Simulation summary

Q: What does r2SCAN ΔSCF on r2SCAN+rVV10 geometries give for an N atom (in a molecule with no bond to the surface; bonded to C and Mo; one of 2 alike) of intact adsorbed Mo(NtBu)2(NMe2)2 on β-Si3N4(0001) with 6.0 NH2 and 6.0 NH per nm² (coverage 0.67 per nm²) (remark: not checked against measurements)?
A: The core-level N 1s binding-energy shift (relative to N bonded to C and Mo in gaseous Mo(NtBu)2(NMe2)2) is -0.56 eV, the initial-state part of the N 1s shift (relative to N bonded to C and Mo in gaseous Mo(NtBu)2(NMe2)2) is 0.14 eV and the final-state (screening) part of the N 1s shift (relative to N bonded to C and Mo in gaseous Mo(NtBu)2(NMe2)2) is -0.70 eV.

Task: estimate the RPBE result for isolated Hf(ads) at step B (triangular microfacet) of Ir(111) (remark: the same calculation in r2SCAN+rVV10 missed its lab check on barriers).
Answer: hop barrier on the terrace at the top of the step 0.398 eV, E_a for hopping along the step foot 0.596 eV, E_a for step descent by hopping (initial state at the upper step edge) 0.837 eV, saddle-point energy for hopping down the step relative to the terrace-diffusion saddle point 0.536 eV, step-down diffusion barrier via atomic exchange, relative to the upper-edge site 0.656 eV and additional step-edge barrier for exchange descent, taken as descent saddle energy minus terrace saddle energy 0.355 eV

Task: estimate the RPBE + harmonic transition-state theory on rescaled r2SCAN geometries and vibrations result for interstitial Br (Br_i) diffusion in TiAlN2 [I41/amd] (ground state Br_N with the N atom pushed out, fast direction lying in (001), p(Br2) = 1 bar, infinite dilution, compound formation suppressed) (remark: not checked against measurements; the small cell strains the interstitial, raising its energy; the small cell strains the saddle, raising its energy; one saddle of the network is mostly a move of host atoms, with an assumed prefactor; a lower path may have been missed).
Answer: base-10 logarithm of the permeability in atoms per meter per second at 100 °C -162.1, base-10 logarithm of the permeability in atoms per meter per second at 400 °C -82.5 and base-10 logarithm of the permeability in atoms per meter per second at 800 °C -45.5

Task: estimate the HSE06 result for Sn on Hf's site next to interstitial O in monoclinic HfO2 [P21/c] (charge +1, spin 1/2, about C1 symmetry, nucleus: O with 1 O at 1.37 Å, 2 Hf at 2.16 to 2.26 Å and 1 Sn at 2.40 Å, 1.37 Å from the atom with the most spin).
Answer: oxygen-17 hyperfine interaction tensor eigenvalue closest to zero 9.91 MHz, principal component of A(¹⁷O) with the second-largest magnitude 15.6 MHz, ¹⁷O A-tensor eigenvalue of largest magnitude -81.2 MHz and core-polarisation term of the isotropic ¹⁷O HFCC 23.0 MHz

Task: estimate the rev-vdW-DF2 result for an ordered monolayer of the amine C4H11N (R-NH2 → RNH2*, R = butyl) on clean β-Mo2N (001) surface (remark: this kind of calculation missed its lab check; r2SCAN+rVV10's magnetism here may be an artefact).
Answer: most favorable packing density by energy per molecule (3.69 or 5.54) 3.69 molecules/nm²

Task: estimate the CCSD(T)//ωB97X-D3(BJ) result for the gas-phase dissociation NiCl2(OMe2) → NiCl(OMe2) + Cl (remark: not checked against measurements).
Answer: bond dissociation energy at 0 K 3.20 eV

Q: What does r²SCAN give for nitrogen vacancy near the Al2O3/Al0.25Ga0.75N(0001) interface (6.1 Å deep in Al0.25Ga0.75N from interface 2, the N-polar (000-1) face of Al0.25Ga0.75N in contact with Al2O3, coordinated by 1 Al and 3 Ga) (remark: one site in one model; the same calculation in HSE06 missed its lab check)?
A: The disproportionation energy U_eff for 2 D^q → D^(q+1) + D^(q−1), q = +2 is -0.12 eV and the disproportionation energy U_eff for 2 D^q → D^(q+1) + D^(q−1), q = +1 is 2.56 eV.

Q: What does PBE0-D3(BJ) on r2SCAN+rVV10 geometries give for one CO molecule in GeSe2 glass (at the bottleneck of one simulation cell, centered 1.98 Å from the nearest atom of the unperturbed glass, shortest guest–host contact O···Se 2.93 Å) (remark: not checked against measurements; a learned potential made the glass)?
A: The activation energy for permeation, from the gas phase to the top of the easiest path through the glass is 0.52 eV and the migration energy E_m (deepest site to the peak of the lowest-barrier path across the glass) is 0.76 eV.

Task: estimate the LC-ωPBE-D3(BJ)/SMD//B3LYP-D4 result for HF-mediated Si–O bond scission in aqueous SiF3-OGa(OH)2(H2O) (a molecular model of gallium silicate) (3 added explicit waters, c(etchant) = 1 mol/L, associative path instead of the lowest path located) (remark: this method missed its lab check; the metal has fewer neighbors than in many solids, so may react far more easily than its film; the metal may hold too few waters; forms with a further bridge, which can be much lower, were left out).
Answer: activation free energy at 25 °C (largest rise from the reactants or any earlier minimum) 40.5 kJ mol⁻¹

Task: estimate the r²SCAN result for lanthanum- and chlorine-doped tetragonal Hf0.5Zr0.5O2 (space group P42/nmc) with La on 6.25% of the cation sites and Cl on 3.12% of the anion sites (stress-free, Hf15Zr15La2O62Cl2 SQS supercell, one configuration) (remark: the same calculation in r2SCAN+rVV10 missed its lab check; the tetragonal cell is distorted, and is tetragonal only on average).
Answer: ΔE vs. Pca2_1 25.3 meV per formula unit

Task: estimate the PBE0-D3(BJ) on r2SCAN+rVV10 geometries result for the reaction Si-O + HCl → Si-Cl + H-O of one molecule with one Si-O bond in standard-density a-SiO2 network prepared by the bond-switch technique (at one Si–O–Si linkage of 130°, 1.63 Å breaking bond selected for a low-energy final state, target Si bonded to 4 O, leaving O to 2 Si) (remark: not checked against measurements; the glass is a bond-switching model).
Answer: reactant complex energy with respect to the isolated molecule and the empty glass -0.30 eV

Q: What does r2SCAN on r2SCAN+rVV10 geometries give for an unsupported 5-cation-layer ZrO2 (111) slab cleaved from the cubic Fm-3m phase (HF adsorbed on both faces, 1 per 45 Å² on each) (remark: not checked against measurements; the film left that phase as it relaxed, and what it became depends on the search; the bare film was held to its symmetry)?
A: The total-energy change on adsorption per HF added to the pristine slab (negative if stabilizing) is -2.610 eV.

Q: What does RPBE//rev-vdW-DF2 give for the elementary step CH2OH* → HCHO* + H* on the Al/Cu-terminated η2-CuAl(001) surface, with cell axes ordered b < c < a (remark: not checked against measurements)?
A: The reaction energy at infinite separation of the adsorbed species is -0.37 eV.

Task: estimate the HSE06 result for Mn incorporated on the Ge sublattice (MnGe) in alpha-quartz germanium oxide.
Answer: shortest Mn–O separation, defect charge -2 2.00 Å and Mn off-site displacement, q = -2 0.20 Å

Task: estimate the PBE0-D3(BJ)/SMD//B3LYP-D4 result for the aqueous cleavage of the Si-Ge bond of Si(GeH3)(OH)2-GeH3 (a cluster model of SiGe) by F⁻ (4 further explicit waters, etchant at 1 mol/L, associative path) (remark: this method missed its lab check).
Answer: Gibbs energy change ΔG for forming the prereaction complex from the separated reactants at 25 °C 3.7 kJ mol⁻¹, first transition-state free energy referenced to the reactants at infinite separation (silicon–fluorine bond formation, 25 °C) 35.9 kJ mol⁻¹, free-energy difference at 25 °C (first intermediate, an adduct, minus separated reactants) 23.6 kJ mol⁻¹, relative free energy of TS2 at 25 °C (Si-Ge cleavage, separated reactants taken as zero) 29.1 kJ mol⁻¹, free energy of intermediate 2, with the bond cleaved and a new group on the centre, relative to the isolated reactants at 25 °C 3.4 kJ mol⁻¹ and G(TS3, H transfer) − G(isolated reactants) at 25 °C 13.3 kJ mol⁻¹

Q: What does r²SCAN give for an O substitutional (OC) in carbon [Fd-3m] (overall spin moment 1 μB when the defect charge is +1, 0 μB when it is 0) (remark: the spin is unsure; may be a broken-symmetry spin state; such values missed their lab check)?
A: The 0 K emission peak width (FWHM) for capture of a VBM hole by the 0 charge state is 0.18 eV.